When CaPdGa (Pnma) is calculated with r2SCAN, the cell volume per atom is 20.1 Å³ per atom. We ran HSE06 on delafossite AgScO2 (R-3m) (remark: without LO-TO splitting) and found that its top zone-centre optical mode is 643 cm⁻¹. We ran Boltzmann equation in PBEsol on Na4P2S6 (C2/m) (temperature: 300) and found that its average lattice thermal conductivity at 300 K (PBEsol) is 1.07 W/m-K. When sulvanite-type Cu3TaS4 is calculated with HSE06, the theoretical direct band gap is 3.44 eV and the theoretical SOC-corrected band gap is 2.89 eV. As measured, it has a band gap of 2.75 eV (sulvanite). We ran HSE06 on CsMn4As3 (P4/mmm) and found that its theoretical direct band gap is 1.16 eV. We ran a relaxation time of 10 fs in PBEsol on Cs3Ag3Sb2 (R-3m) (temperature: 600, doping: 19) and found that its n-type PF_max (600 K, τ = 10 fs) is 29.7 μW/(cm K²) and its power factor S²σ at optimal hole doping at 600 K for a relaxation time of 10 fs is 30.7 μW/(cm K²). We ran PET-MAD on Cu2Si3P5 (Imm2) (temperature: 1200) and found that its mean linear thermal expansion coefficient from 300 to 1200 K by molecular dynamics with a universal interatomic potential is 7.1 ×10⁻⁶ K⁻¹ and its max-to-min spread Δα of the unit-cell axial expansivities between 300 and 1200 K in MD simulations using a universal potential is 2.3 ×10⁻⁶ K⁻¹. When K3Be2F7 (C2) is calculated with r2SCAN+rVV10, the theoretical density is 2.58 g cm⁻³, the energy above the convex hull of competing phases is 21 meV atom⁻¹ and the cohesive energy E_c is 4.76 eV atom⁻¹. We ran r2SCAN+rVV10 on LiYCl2 (P63/mmc) and found that its static dielectric constant is 16.5. When Ba7B16O31 (C2) is calculated with r2SCAN, the formation energy is -2.85 eV atom⁻¹. We ran r2SCAN on RaPt2 (Fd-3m) and found that its flat-surface solar absorptance is 49 %, its plasmonic FOM (−Re ε/Im ε) at 633 nm is 0.00, its reflectance R at λ = 633 nm is 54 %, its visible light transmittance of a film 10 nm thick is 20 %, its reflectance difference between polarizations at 633 nm is 0 points and its ratio of the second-largest to the largest principal plasma energy is 1. When Li2TiO3 (Imm2) is calculated with HSE06, the theoretical electronic band gap is 4.28 eV. When CaTe3 (Im-3m) (wavelength: 633, thickness: 10) is calculated with PBEsol, from the optical spectrum, the conduction-electron plasma energy is 7.33 eV. When BaSnS2 (P21/c) is calculated with r2SCAN, the electronic contribution to the dielectric constant is 6.28, the frequency of the lowest-lying optic mode at the zone centre is 25 cm⁻¹ and the highest Γ-point phonon frequency including LO–TO splitting is 302 cm⁻¹. When BaF2 (P-62m) is calculated with r2SCAN, for one domain at 0 K, the magnitude of the longitudinal piezoelectric coefficient d_33 along c is 0.0 pC/N. We ran r2SCAN on NaMg4(AsO4)3 (I-42d) (remark: without LO-TO splitting) and found that its top zone-centre optical mode is 881 cm⁻¹.